Simulation summary

crystal, system, theory, remark, result
non-crystalline InGaZnO₄ formed by cooling at 270 kelvin per picosecond, "O atom (bonded to 2 In and 1 Ga; to 2 In, 1 Ga and 1 Zn without the defect; 3.29 Å from the defect) at an O vacancy (charge 0; the missing O was bonded to 1 In, 1 Ga and 1 Zn; nearest metals Zn at 1.3 Å, Ga at 2.0 Å, In at 2.4 Å, Ga at 3.2 Å and Ga at 3.5 Å)", r2SCAN meta-GGA, not checked against measurements; a learned potential made the glass; with the core hole its sign may differ, initial-state O 1s binding-energy shift (relative to its element's mean in the defect-free film) -0.22 eV; initial-state O 1s binding-energy shift (relative to the same atom without the defect) 0.14 eV
methylated a-SiO₂ (SiOCH model) with 2.8 Si-CH₃ and 1.4 OH per nm², "reaction Ru(tmm)(CO)3 → Ru(tmm)(CO)2* + CO (Ru(tmm)(CO)3 = tricarbonyl(trimethylenemethane)ruthenium) at a full inhibitor layer of bis(dimethylamino)dimethylsilane (bound by SiMe2(NMe2)2 + H* → SiC4H12N* + C2H7N; 0.7 per nm²), 1.45 nm² cell", ωB97M-V//r2SCAN+rVV10, not checked against measurements; one patch of a glass that a learned potential made; the slab may have a lower form, reaction energy (from the separated reactants to the separated products) 0.96 eV